Calculated properties

crystal & symmetry & method & result \\
\hline
LiBr·H2O & Pmma & r2SCAN+rVV10 & electron effective mass along [001] 0.33 m₀; electron m* (∥ a) 0.41 m₀; electron effective mass along b 0.50 m₀ \\
Cs$_{2}$BaPu$_{2}$O$_{7}$ & I4/mmm, tetragonal & r2SCAN & effective mass of electrons in the (001) plane 17 m₀ \\
C$_{12}$H$_{15}$ClN$_{2}$OS & P$\bar{1}$, triclinic & r2SCAN+rVV10 & electron effective mass at 6° from the b axis 5.5 m₀; electron effective mass at 24° from the a axis 7.2 m₀; electron effective mass at 10° from [101] 13 m₀ \\
CsKAgSb & P2$_{1}$/m, monoclinic & r2SCAN+rVV10 & electron effective mass along b 0.20 m₀; electron m* (∥ a) 0.56 m₀; out-of-plane (⊥ ab) electron effective mass m* 1.2 m₀ \\
Sr$_{2}$Bi$_{2}$O$_{2}$Se$_{3}$ & C2/m, monoclinic & r2SCAN & electron effective mass along b 0.16 m₀; conduction-band effective mass 19° off the bc-plane normal 0.54 m₀; effective electron mass at 19° to the c direction 5.0 m₀ \\
Ag$_{3}$SbCl$_{2}$F$_{6}$ & C2/m, monoclinic & r2SCAN & electron effective mass at 21° from [101] 0.44 m₀; electron effective mass along b 0.52 m₀; electron effective mass at 31° from [10$\bar{1}$] 0.69 m₀ \\
N$_{2}$H$_{4}$·H$_{2}$O & P3$_{1}$21, trigonal & r2SCAN+rVV10 & effective mass of electrons in the (001) plane 1.6 m₀; electron effective mass along [001] 0.76 m₀ \\
Cs$_{2}$Ni$_{2}$PdS$_{4}$ & Fmmm, orthorhombic & r2SCAN+rVV10 & electron effective mass along b 0.59 m₀; electron m* (∥ a) 2.7 m₀; electron effective mass along [001] 2.7 m₀ \\
Ca$_{2}$MgH$_{6}$ & P$\bar{3}$m1, trigonal & r2SCAN & effective mass of electrons in the (001) plane 0.47 m₀; electron effective mass along [001] 0.60 m₀ \\
La2Co2O3Se2 & I4/mmm & r2SCAN & effective mass of electrons in the (001) plane 5.7 m₀ \\
La$_{2}$AuGaSe$_{5}$ & Cmc2$_{1}$, orthorhombic & r2SCAN+rVV10 & electron m* (∥ a) 0.18 m₀; electron effective mass along b 0.28 m₀; electron effective mass along [001] 0.31 m₀ \\
Rb$_{2}$ZnSbH & P2$_{1}$/m, monoclinic & r2SCAN+rVV10 & electron effective mass along b 0.56 m₀; electron effective mass at 9° from [10$\bar{1}$] 0.68 m₀; electron effective mass at 10° from [101] 0.74 m₀ \\
ZnMnO(AsO$_{4}$) & Pnma, orthorhombic & r2SCAN+U & electron effective mass along b 1.1 m₀; electron m* (∥ a) 1.4 m₀; electron effective mass along [001] 1.4 m₀ \\
CsAgH$_{2}$Cl$_{4}$ & I222, orthorhombic & r2SCAN+rVV10 & electron m* (∥ a) 0.44 m₀; electron effective mass along [001] 0.50 m₀; electron effective mass along b 0.55 m₀ \\
lithium metasilicate & Cmc2$_{1}$, orthorhombic & r2SCAN & electron effective mass along [001] 0.52 m₀; electron effective mass along b 0.56 m₀; electron m* (∥ a) 0.63 m₀ \\
C$_{11}$H$_{17}$ClO$_{3}$Pd & P$\bar{1}$, triclinic & r2SCAN+rVV10 & effective electron mass at 11° to the c direction 3.1 m₀; electron effective mass at 12° from the a axis 9.4 m₀ \\